La2VO5 (P-1) was studied in r2SCAN+U, where its formation enthalpy equals -3.31 eV atom⁻¹.
Within r2SCAN, Co3Cu2H3 (I4/mmm) is found to have a density ρ of 8.04 g/cm³, an energy above the convex hull of competing phases of 102 meV atom⁻¹, an energy of cohesion of 3.52 eV atom⁻¹ and a density of states at the Fermi energy of 0.18 per eV per atom.
Within r2SCAN, Nb2Mn4Ga3C3 (Cmcm) is found to have a magnetic moment of 0.92 Bohr magnetons per atom.
Within r2SCAN, V2AgAl (I4/mmm) is found to have an atomic volume of 15.8 Å³ per atom.
RuSi2O6 (C2/c) was studied in r2SCAN, where its atomic volume equals 11.5 Å³ per atom.
Within r2SCAN, CuZr2N3 (P2/c) is found to have a formation enthalpy of -1.30 eV atom⁻¹.
BiMoO3 (Fd-3m) was studied in r2SCAN+rVV10, where its atomic volume equals 13.9 Å³ per atom.
Within r2SCAN+rVV10, NbVSe4 (P-6m2) is found to have a formation enthalpy of -0.92 eV atom⁻¹.
Ba2OsC2 (P-3m1) was studied in r2SCAN, where its magnetic moment equals 0.00 Bohr magnetons per atom.
Li2CuScN2 (P-4m2) was studied in PBEsol, where its formation enthalpy equals -0.61 eV atom⁻¹.
Within r2SCAN with spin-orbit coupling in second variation, LaCo4Al (Cmmm) is found to have an orbital contribution μL to the moment of the most magnetic atom in r²SCAN of 0.078 μ_B.
Within r2SCAN+U, Cu3Cd2Mn3Tc8O24 (Pm-3) is found to have a density ρ of 6.71 g/cm³ and an energy above the convex hull of competing phases of 60 meV atom⁻¹.
Within r2SCAN, Ti2NbCdC2 (P63/mmc) is found to have a formation enthalpy of -0.71 eV atom⁻¹.
a (10-10)-oriented La2PdAs2 surface (P63/mmc) was studied in r2SCAN, where its specific surface energy equals 1.10 J/m².
Ba2AlIO6 (Fm-3m) was studied in r2SCAN, where its atomic volume equals 13.4 Å³ per atom.
Within HSE06, KLaRe2O6 (Pmn21) is found to have an atomic volume of 12.4 Å³ per atom.